Computed values

dissociation step *SiH2OH → *SiH2 + *OH on the (111) facet of Mo by optB88-vdW//rev-vdW-DF2 (remark: not checked against measurements) => ΔE_r (each adsorbed species calculated separately) -0.13 eV
methylated a-SiO2 representing SiOCH, with surface densities of 2.8 nm⁻² for Si-CH3 and 1.4 nm⁻² for OH, reaction imidazole → N2C3H3* + H* (by N-H scission, opening one of the surface's Si-O bonds), supercell area of 1.45 nm² by rev-vdW-DF2//r²SCAN+rVV10 (remark: not checked against measurements; one patch of a glass that a learned potential made; the slab may have a lower form) => adsorbed-product state energy with respect to the isolated reactants 0.95 eV
a-Al2O3 with an OH site density of 7.2 sites/nm², reaction O-[C4H12NSi]* + AlMe3 → O-AlMe2* + [C4H12NSi]Me (AlMe3 = trimethylaluminium) at a full inhibitor layer of bis(dimethylamino)dimethylsilane (bound by SiMe2(NMe2)2 + H* → SiC4H12N* + C2H7N; 1.8 per nm²), less one molecule per cell,, supercell area of 1.11 nm² by r²SCAN+rVV10 (remark: not checked against measurements; one patch of a glass that a learned potential made; other bonds change too; the slab has a lower form) => adsorbed-product state energy with respect to the isolated reactants -1.86 eV, overall reaction energy, separated reactants to separated products -0.89 eV
hydrogenated amorphous SiCN with 39 atomic percent hydrogen (simulated as Si36N22C28H54), reaction Si-CH3 + HBr → Si-Br + CH4 of one molecule with one Si-CH3 bond, attack at the Si of one SiN2C2 unit, 1.86 Å bond taken as typical, leaving C attached to 3 H and 1 Si at 110°, 110° and 113° to this bond by r²SCAN on r²SCAN+rVV10 geometries (remark: the same calculation in r2SCAN+rVV10 missed its lab check on reaction energies; the glass is a bond-switching model) => ΔE_r (free gas + empty glass → reacted glass + free gaseous byproduct, < 0 if favorable) -1.22 eV
amorphous HfO2 with 6.7 OH per nm², reaction O-[C4H12NSi]* + Hf(NMe2)4 → O-Hf(NMe2)3* + [C4H12NSi]NMe2 (Hf(NMe2)4 = tetrakis(dimethylamido)hafnium) at a full inhibitor layer of bis(dimethylamino)dimethylsilane (bound by SiMe2(NMe2)2 + H* → SiC4H12N* + C2H7N; 1.7 per nm²), less one molecule per cell,, 1.19 nm² cell by HSE06-D3(BJ)//r²SCAN+rVV10 (remark: not checked against measurements; one patch of a glass that a learned potential made; other bonds change too; the separated products may be too high) => overall reaction energy, separated reactants to separated products -0.36 eV
decomposition of surface-bound CH3CH2OH to surface-bound CH3CH2O and H on Ir(111) with 11.6 coadsorbed F atoms per nm², A = 1.03 nm² by rev-vdW-DF2 (remark: not checked against measurements) => ΔE_r (each adsorbed species calculated separately) 0.71 eV
otherwise clean Si(001)-2×1, with its top layer of Ge, reaction SiH2CH3* → SiH(CH3)* + H* (decomposition of an adsorbed fragment; the group's H moves to a surface Ge atom that is three or more bonds from its site, and its Si atom bonds to a surface Ge atom that is two bonds from its site) at the two atoms of one dimer (Ge-SiH2CH3 and Ge-H), 2.36 nm² cell by rev-vdW-DF2//r²SCAN+rVV10 (remark: not checked against measurements) => reaction energy to the product at the most stable site found -0.10 eV
reaction Al(CH3CH(CH2)CH3)3I* → Al(CH3CH(CH2)CH3)2I* + CH3CH(CH2)CH3* on Al-terminated θ-CuAl2(001) by RPBE//rev-vdW-DF2 (remark: this method puts whole depositions too far uphill) => ΔE_r (each adsorbed species calculated separately) -0.48 eV
RuCl2(CO)(a) → RuCl2(a) + CO(a) on the (110) face of CsCl-prototype RuSi terminated by both Ru and Si by optB88-vdW//rev-vdW-DF2 (remark: this method puts whole depositions too far uphill) => ΔE_r (each adsorbed species calculated separately) -0.18 eV
elementary step cyclo[C(CH2CH3)CH2CH2CH2CH]* → cyclo[C(CH2CH3)CH2CH2CHCH]* + H* on the Rh(111) surface by optB88-vdW//rev-vdW-DF2 (remark: not checked against measurements) => ΔE_r (each adsorbed species calculated separately) -0.31 eV
a-SiBCN containing 8 at.% H (Si28B24N54C8H10 cell), reaction B-C + H2 → B-H + H-C of one molecule with one B-C bond, mean of representative bonds, n = 3 by rev-vdW-DF2 on r²SCAN+rVV10 geometries (remark: the same calculation in r2SCAN+rVV10 missed its lab check on reaction energies; the glass is a bond-switching model; this glass's gap and easiest reactions may be those of defects) => reaction energy relative to the gas-phase molecule and the pristine glass (negative = exothermic) 0.55 eV
dissociation step *SiCl2CH3 → *CH3 + *SiCl2 on the (0001) facet of Co by RPBE//rev-vdW-DF2 (remark: not checked against measurements) => ΔE_r (each adsorbed species calculated separately) 0.31 eV